Simulation summary

With PBE, we obtain for the (11-20) facet of rhombohedral CaCN2 [R-3m, #166] (film 3.7 angstroms in thickness) an ionization energy of 5.42 eV.
Calculations on the (001) surface of beta-FeB [Pnma] (4.0 Å film) with LDA yield a magnetic moment of 0.95 μB/atom.